First-principles data

Calculations on CsPdPtSe3 (C2/m, #12) with hybrid DFT (HSE06) yield a calculated band gap of 1.0 eV. Calculations on Na2TlLuO4 (P2/c, #13) with DFT (r2SCAN) yield a G-modulus of 52 GPa and a Young's modulus E of 129 GPa. With r2SCAN+rVV10, we obtain for ZrSeS2 (Pm, #6) an electron band mass of 0.31 m_e. Calculations on MgAl3 (Pm-3m, #221) with PBEsol with the coupling to phonons yield a linear specific heat coefficient of 4.81 mJ/(mol K²). Calculations on Gd3B2N4 (Immm, #71) with DFT-PBEsol yield a mean linear thermal expansion coefficient at room temperature (full QHA, PBEsol) of 8.5 ppm/°C and a degree of cancellation of the positive part of the thermal expansion by negative-γ phonon modes at room temperature with the PBEsol functional of 0.0 %. With DFT (r2SCAN), we obtain for Sc3NbH8 (Pm-3m) a crystal density of 3.79 g/cm^3, an energy relative to the most stable decomposition products of -29 meV per atom, a cohesive energy (E_coh) of 3.76 eV atom⁻¹ and an electronic density of states at the Fermi level N(EF) of 0.07 per eV per atom. Calculations on Ac2IrTl4In4 (I4/mmm, #139) with DFT (r2SCAN) yield a ΔHf of -0.4 eV atom⁻¹. Calculations on beta-V2O5 (P21/m) with DFT (r2SCAN) yield a ΔHf of -2.5 eV atom⁻¹. Experimentally, V2O5 (Pmmn) has a formation enthalpy of -373 kcal/mol (298 K).